First-principles data

1. BaBiO(AsO4) (P-1, no. 2): HSE06 calculated bandgap energy 4.75 eV
2. gallium niobium sulfide (GaNbS2) (P-6m2, no. 187): HSE06 calculated bandgap energy 0.00 eV